Crystal  Case  Theory  Remark  Result
clean Si(111)-2×2 with adatoms  reaction GeH4(g) → GeH3* + H* (dissociative adsorption; GeH3 goes to the Si adatom and H to the Si rest atom) at an adatom and the nearest rest atom (bare Si and bare Si), 1.54 nm² cell  r2SCAN+rVV10  -  d(Ge–Si) at the TS (bond formed) 2.94 Å; d(H–Si) at the TS (bond formed) 1.87 Å; d(Ge–H) at the TS (bond cleaved) 1.75 Å; lower-bound estimate of the transition structure's imaginary frequency 727 1/cm
pseudomorphic Si0.5Ge0.5(001)-2×1 on the Si lattice (−2.0% strain), with co-adsorbed H on sites surrounding the reaction site  reaction Ge2H6(g) → GeH3* + GeH3* (dissociative adsorption; GeH3 goes to the Si atom and GeH3 to the Ge atom) at the two atoms of one dimer (bare Si and bare Ge), lateral cell area of 2.36 nm²  r2SCAN+rVV10  one random arrangement of the alloy  d(Ge–Si) at the TS (bond formed) 2.88 Å; transition-state interatomic distance of the Ge–Ge bond made in the reaction 2.77 Å; TS bond length of the Ge–Ge bond that is cleaved 2.65 Å; lower-bound estimate of the transition structure's imaginary frequency 208 1/cm